First-principles data

- free-standing Hf<sub>0.5</sub>Zr<sub>0.5</sub>O<sub>2</sub> slab (parent phase: polar orthorhombic Pca21, orientation: (101), cation layers: 8), polar axis c, Hf and Zr in alternate planes, at +1.5% biaxial strain, with 1 × (OH⁻ added on the positive face and H⁺ added on the negative face) per 38 Å² cell: r2SCAN+rVV10 (remark: not checked against measurements) distance between cation planes 1 and 2, counting from the positively polarised side 1.381 Å, distance between cation planes 2 and 3, counting from the positively polarised side 1.955 Å, distance between cation planes 3 and 4, counting from the positively polarised side 1.750 Å, distance between cation planes 4 and 5, counting from the positively polarised side 1.826 Å, distance between cation planes 5 and 6, counting from the positively polarised side 1.756 Å, distance between cation planes 6 and 7, counting from the positively polarised side 1.895 Å
- vacuum-separated HfO<sub>2</sub> (111) slab containing 5 cation planes and constructed from the cubic structure (space group Fm-3m), with 2 H2O taken up on each face per 44 Å² cell: r2SCAN+rVV10 (remark: not checked against measurements; the film left that phase as it relaxed, and what it became depends on the search; sensitive to the arrangement of H) interlayer spacing between cation layers 1 and 2 (numbered from the surface with the higher vacuum level) 3.023 Å, interlayer spacing between cation layers 2 and 3 (numbered from the surface with the higher vacuum level) 3.014 Å, interlayer spacing between cation layers 3 and 4 (numbered from the surface with the higher vacuum level) 3.026 Å, interlayer spacing between cation layers 4 and 5 (numbered from the surface with the higher vacuum level) 3.069 Å